Task: estimate the r2SCAN+rVV10 result for the band of the twist of CH2 bonded to C and N (mixed with the rock of CH3 bonded to C; wag of CH2 bonded to C and N; 6 modes per cell) at the reacting site after the step O-H* + Hf(NEt2)4 → O-Hf(NEt2)3* + HNEt2 on α-cristobalite SiO<sub>2</sub>(101) surface with 4.9 single silanol groups per nm² (1.6 nm² surface cell) (remark: the product may have lower forms).
Answer: contrib. of named motion to band 65 %

Q: What does r2SCAN+rVV10 give for the band of the torsion of OH bonded to Hf (mixed with the Hf-O stretch of OH bonded to Hf; one mode per cell) at the reacting site before the step O-H* + InMe3 → O-InMe2* + CH4 on OH-covered monoclinic HfO<sub>2</sub>(-111) (2.3 terminal OH nm⁻², 2.3 bridging OH nm⁻²) (1.3 nm² surface cell)?
A: The contrib. of named motion to band is 62 %.

Task: estimate the r2SCAN+rVV10 result for the band of the rock of CH2 bonded to C and N (mixed with the rock of CH3 bonded to C; the lower in wavenumber of 2 such; 2 modes per cell) at the reacting site before the step O-SiH2(NEt2)* + H2O → O-SiH2(OH)* + HNEt2 (earlier: SiH2(NEt2)2 binds at O-H and loses NEt2 as HNEt2) on amorphous InGaZnO<sub>4</sub> with a surface OH density of 6.9 nm⁻² (1.2 nm² surface cell) (remark: one small patch, and a learned potential made the glass).
Answer: contrib. of named motion to band 44 %

Q: What does r2SCAN+rVV10 give for the band of the skeletal bend at CH bonded to two C and Ru (mixed with the antisymmetric Ru-C stretch of CH bonded to two C and Ru; the lower in wavenumber of 2 such; 2 modes per cell) at the reacting site after the step N-H* + RuCp2 → N-Ru(C5H5)* + CpH on NH<sub>2</sub>/NH-terminated β-Si<sub>3</sub>N<sub>4</sub>(0001) (6.0 NH<sub>2</sub> nm⁻², 6.0 NH nm⁻²) (1.5 nm² surface cell) (remark: the product may have lower forms)?
A: The contrib. of named motion to band is 59 %.

Q: What does r2SCAN+rVV10 give for the band of the bend of OH bonded to two Al (mixed with the bend of CH bonded to two C and Ru; the highest in wavenumber of 3 such; one mode per cell) at the reacting site after the step Ru(chd)(CO)3 → Ru(chd)(CO)2* + CO (chd = 1,3-cyclohexadiene) on α-Al<sub>2</sub>O<sub>3</sub>(0001) (hydroxylated, bridging OH: 15.3 nm⁻²) (1.4 nm² surface cell) (remark: the product may have lower forms)?
A: The contrib. of named motion to band is 44 %.

Q: What does r2SCAN+rVV10 give for the band of the skeletal bend at CH bonded to two C and two Mo (mixed with the skeletal bend at C bonded to two C and two Mo; the higher in wavenumber of 2 such; one mode per cell) at the reacting site after the step C5H5* → C5H4* + H* (earlier: Cp is adsorbed alone) on bare Mo(110) (1.1 nm² cell) (remark: the product may have lower forms)?
A: The contrib. of named motion to band is 41 %.

Q: What does r2SCAN+rVV10 give for the band of the antisymmetric deformation of CH3 bonded to Si (mixed with the antisymmetric deformation of CH3 bonded to Ru and Si; 2 modes per cell) at the reacting site before the step SiMe3* → SiMe2* + Me* (earlier: SiMe3(NMe2) dissociates at its bond to NMe2) on clean Ru(0001) surface (1.0 nm² surface cell)?
A: The contrib. of named motion to band is 75 %.